With GGA-PBEsol, we obtain for K2CdSnS4 [C2] a lowest optical phonon at the zone centre (negative if imaginary) of 57.10 cm⁻¹, a mean electronic relative permittivity of 4.703 and a long-wavelength refractive index (mean over directions) of 2.169.
Calculations on La₂TlO₄F [C2/m] with mTASK yield a hole mass (harmonic mean over directions) of 1.509 m_e.
With WC, we obtain for MgNiPdAl [I4/mmm] (remark: doubtful: it includes the strain energy of another functional's geometry) an energy of mixing from MgNi2Al and MgPd2Al in the P4/mmm structure of 22.16 meV/atom.
With WC, we obtain for Sr₄AuGa [P4/mmm] a formation energy of -0.44 eV/atom.